Task: estimate the PBEsol ΔSCF on r²SCAN+rVV10 geometries result for an O atom (bonded to H and O) of intact adsorbed H2O2 on adsorbate-free W (110) facet (coverage 0.88 per nm²) (remark: not checked against measurements; at best metastable, as a reacted form is lower).
Answer: core-level O 1s binding-energy shift (relative to O bonded to H and O in gaseous H2O2, after adding the adsorbate-free surface's work function) -4.95 eV

Task: estimate the HSE06 + one-dimensional multiphonon theory result for C replacing S in 2H-WS2 (net spin 0 μB at charge 0 and 1 μB at charge -1) (remark: from an extrapolated curve; other routes probably dominate; such values missed their lab check badly, and real capture can be far faster).
Answer: direct multiphonon capture cross-section at 300 K (electron capture at charge 0) 2e-24 cm², direct multiphonon capture cross-section at 450 K (electron capture at charge 0) 5e-22 cm², direct multiphonon capture coefficient at 300 K (electron capture at charge 0) 3.3e-17 cm³/s, direct multiphonon capture cross-section at 300 K (hole capture at charge -1) 8e-18 cm², direct multiphonon capture cross-section at 150 K (hole capture at charge -1) 1.6e-18 cm² and direct multiphonon capture cross-section at 450 K (hole capture at charge -1) 3.8e-17 cm²

Q: What does r²SCAN+rVV10//rev-vdW-DF2 give for Al(CH3)2Cl_ad on the CoAl(110) facet terminated by both Al and Co and already bearing CH2CHCH2 at a surface density of 3.3 nm⁻² (0.91 nm² cell) (remark: the same calculation in rev-vdW-DF2 missed its lab check on clean surfaces; an adsorbed state may be short-lived; it may split as it lands; the slab's lower magnetic state isn't used)?
A: The change in adsorption energy from the clean surface (positive if weaker) is -0.11 eV.

Q: What does HSE06 give for a pair made of substitutional In and substitutional N in Ge (at the measured lattice, charge 0, C3v symmetry, local vibrational mode: the highest of 2, 2-fold degenerate)?
A: The harmonic wavenumber (64-site cell, one k-point) is 453 cm-1.